formula  symmetry  case  method  remark  result
AuIn  Pnma  +3.6% uniaxial strain along [100]  r2SCAN meta-GGA  -  longest distance from Au to its first shell of neighbours 2.938 Å; mean transverse strain -1.563 %
orthorhombic In2AuNi2Cu  Cmmm  -  r2SCAN meta-GGA  -  longest distance from Au to its first shell of neighbours 3.545 Å
AuAg2Sn4  C2/m  +3% biaxial strain in the (001) plane  r2SCAN meta-GGA  -  longest distance from Au to its first shell of neighbours 3.046 Å; strain normal to the (001) plane -3.138 %
orthorhombic AuNb4  Fmmm  -  r2SCAN meta-GGA  -  longest distance from Au to its first shell of neighbours 3.439 Å
monoclinic Au3Co3Fe  Cm  -3% [100] uniaxial strain  DFT (PBEsol)  -  longest distance from Au to its first shell of neighbours 2.879 Å; mean transverse strain 1.329 %
orthorhombic AuAg3Ti3  Cmmm  biaxially strained by -1.6% in the (010) plane  DFT (PBEsol)  -  longest distance from Au to its first shell of neighbours 3.262 Å; strain normal to the (010) plane 2.063 %
monoclinic Ag2AuTe2  C2/m  biaxially strained by +2.4% in the (010) plane  DFT (PBEsol)  doubtful  longest distance from Au to its first shell of neighbours 2.925 Å
orthorhombic Au5Cr  Cmmm  -3.6% [010] uniaxial strain  DFT (PBEsol)  -  longest distance from Au to its first shell of neighbours 2.922 Å; mean transverse strain 1.720 %
tetragonal In2Au4Ca  I4/mmm  biaxially strained by -2% in the (100) plane  r2SCAN meta-GGA  doubtful  longest distance from Au to its first shell of neighbours 3.038 Å
orthorhombic AuAg2Pt3Mg6Ba3  Fmm2  biaxially strained by +1.5% in the (010) plane  r2SCAN meta-GGA  -  longest distance from Au to its first shell of neighbours 2.929 Å; strain normal to the (010) plane -1.473 %
orthorhombic AuNi2La2  Cmmm  biaxially strained by -1.6% in the (001) plane  r2SCAN meta-GGA  -  longest distance from Au to its first shell of neighbours 2.716 Å; strain normal to the (001) plane 1.767 %
monoclinic In2Ag2Au7  C2/m  -0.5% [001] uniaxial strain  r2SCAN meta-GGA  -  longest distance from Au to its first shell of neighbours 3.290 Å